First-principles data

NbVO5 in Pmn21 by HSE06+D3(BJ) -> m_e* 1.43 m_0
In2Ga2S3Se in R3m by HSE06+D3(BJ) -> m_e* 0.17 m_0
CsRbSr2Bi2 in P4mm by vdW-DF3-opt1 -> m_e* 0.16 m_0
Zn2SeTe in I-42d by PBEsol -> m_e* 0.09 m_0
CaIn2PbBr6 in R3 by PBEsol (remark: doubtful) -> m_e* 1.31 m_0
CsRb3AuICl2 in Pm by r2SCAN (remark: doubtful) -> m_e* 0.79 m_0
Pb3Hg2SSe4 in R3m by PBEsol -> m_e* 0.12 m_0
Ga5P2Sb3 in I-4m2 by r2SCAN -> m_e* 0.06 m_0
Au4Se4Br3Cl in P1 by r2SCAN+D3(BJ) -> m_e* 0.30 m_0
Ba2SrO3 in Cmcm by PBEsol (remark: doubtful) -> m_e* 0.61 m_0
Sc2In2AlN5 in R3m by EV93 -> m_e* 0.65 m_0
perovskite KZnF3 in Pm-3m by LDA -> m_e* 0.44 m_0